Simulation summary

When the zirconium aluminum oxide Zr6AlO (space group R-3) is calculated with GGA-PBEsol (remark: without LO-TO splitting), the highest zone-center phonon is 461 cm⁻¹.